tetragonal (P42/nmc) HfO2 with Y on 12.5% of the cation sites and compensating vacancies on 3.12% of the O sites, with the dopants clustered on neighbouring sites (Hf₂₈Y₄O₆₂ periodic cell, no epitaxial constraint, relaxed lattice) was studied in DFT (LDA) (remark: not checked against measurements), where its shortest cell edge in the pseudocubic setting equals 5.035 angstrom, its intermediate axis length of the pseudocubic unit cell equals 5.042 angstrom and its max(a_pc, b_pc, c_pc) equals 5.092 angstrom. Within r²SCAN+rVV10, the reaction O-Hf(C5H5)(NMe2)2* + H2O → O-Hf(C5H5)(NMe2)(OH)* + HNMe2 (co-reactant's ligand exchange; following O-H* + HfCp(NMe2)3 → O-Hf(C5H5)(NMe2)2* + HNMe2; the grafted Hf is bonded to two O of the surface) on hydroxylated ZrO₂ (monoclinic) (1̄11), 4.5 bridging OH/nm^2 (surface supercell of 1.33 nm²) is found to have a ZPE correction to the activation barrier, relative to the adsorbed state of -0.05 eV, a ZPE correction to the transition state energy, referenced to the separated reactants of 0.06 eV, a zero-point energy correction to the adsorption energy before reaction of 0.11 eV and a zero-point energy correction to the reaction energy from the separated reactants to the separated products of 0.08 eV. CH₃N(CH₃)CH₂CHN(CH₃)CH₃ on the Ni/Si-terminated NiSi(010) surface (b < a < c setting) was studied in rev-vdW-DF2, where its shortest adsorbate-to-substrate N–Si bond distance equals 2.12 angstrom, its shortest adsorbate-to-substrate C–Si bond distance equals 1.99 angstrom, its maximum C–N bond distance in the adsorbate equals 1.54 angstrom and its d(C–C) in the adsorbate equals 1.53 angstrom. Within hybrid DFT (HSE06), a Hf-site vacancy in zircon-type hafnium silicate (charge +2, spin 1, about C2 symmetry, nucleus: O with 1 Si at 1.70 Å and 1 Hf at 2.34 Å, with the most spin, mean of 2 alike) (remark: the state is in doubt) is found to have a spin-up minus spin-down p occupation in the atom's PAW sphere of 0.697 electrons.